Simulation summary

Crystal  Symmetry  Case  Theory  Remark  Result
Ag2BeSnTe4  #121  -  HSE06  -  theoretical E_gap 0.28 eV
Mn2GeO6  P-31m  -  HSE06  -  theoretical Eg (direct) 3.03 eV
NaAlGeO4  I-4  (211) surface  r²SCAN  may be polar  E_surf 1.40 J m-2
WMo2Al8  C2/m  -  r²SCAN  -  calculated density 5.99 g cm⁻³; energy above the lowest-energy combination of other phases 1 meV/atom; cohesive energy per atom 4.67 eV per atom; total DOS at the Fermi energy 0.05 per eV per atom